At the a mean-field microkinetic model on r2SCAN+rVV10//rev-vdW-DF2 (worse than guessing on published processes) level, the Ir(C2H4)2Cp/O2 thermal ALD process for Ir on Ir(211) (doses: 10 Pa for 2 s then 100 Pa for 10 s, with 5 s purges) (remark: this model missed its lab check; every site acts as a step edge in the model; the precursor already loosens a ligand as it lands; the model has no sink for the precursor's carbon, so any that stays limits growth; self-limited growth) shows a net Ir growth per cycle (400 °C) of 2.6 atoms/nm².